C2H5N9Te (#14) by r2SCAN+rVV10 => average net Bader charge per C atom -0.17 e, average net Bader charge per H atom 0.06 e, average net Bader charge per N atom -0.20 e, average net Bader charge per Te atom 1.80 e
NdSbTe (#129) by r2SCAN+rVV10 => mean imaginary part of the interband dielectric function from 800 to 2500 nm 10
BiIrZr (#216) by DFT-r2SCAN => formation enthalpy -0.79 eV atom⁻¹
Cd2O8Pb3 (#12) by r2SCAN shifted to the HSE06 gap => refractive index for 589 nm light polarised parallel to the b-axis 2.41, n(589 nm) at 28° from the a axis 2.45, n(589 nm) at 41° from c 2.49
Ag8Ga4La (#139) by DFT-r2SCAN => ρλ along the worst axis 18.0 ×10⁻¹⁶ Ω m²
ErIrSn (#189) by DFT-r2SCAN => N_5d(EF) of Er in states/(eV·Er atom) 0.60, N_5d(EF) of Ir in states/(eV·Ir atom) 0.49, N_5s(EF) of Sn in states/(eV·Sn atom) 0.018, N_5p(EF) of Sn in states/(eV·Sn atom) 0.53
C19H15N3 (#2) by DFT-HSE06 => calculated bandgap 3.75 eV
Cu2Ni2PtZn2 (#12) by DFT-r2SCAN => Ni 3d orbital occupancy per atom 9.0, occupied Ni 3d band centre relative to EF -1.53 eV, Pt 5d orbital occupancy per atom 9.2, occupied Pt 5d band centre relative to EF -3.73 eV, Cu 3d orbital occupancy per atom 9.8, occupied Cu 3d band centre relative to EF -3.15 eV
Bi2Hf3ZnZr3 (#189) by DFT-r2SCAN => L* 76, a* (CIELAB colour) -3, b* 4, C* (CIELAB color) 5
MgMnPd6 (#123) by DFT-r2SCAN => Mn 3d orbital occupancy per atom 5.4, occupied Mn 3d band centre relative to EF -2.98 eV, Pd 4d orbital occupancy per atom 9.4, occupied Pd 4d band centre relative to EF -2.64 eV
Ga6Gd2Tc (#225) by DFT-r2SCAN => ε2 at 0.5 eV excluding the intraband (Drude) term 31, ε2 at 0.75 eV excluding the intraband (Drude) term 30, ε2 at 1 eV excluding the intraband (Drude) term 21, ε2 at 1.25 eV excluding the intraband (Drude) term 15, ε2 at 1.5 eV excluding the intraband (Drude) term 15, ε2 at 2 eV excluding the intraband (Drude) term 18
LiTlSr2Br6 (R3) by r2SCAN+rVV10 => energy above hull (E_hull) 81 meV atom⁻¹, cohesive energy (E_coh) 3.60 eV atom⁻¹, crystal density 4.22 g cm⁻³, ΔEf with SOC -1.905 eV atom⁻¹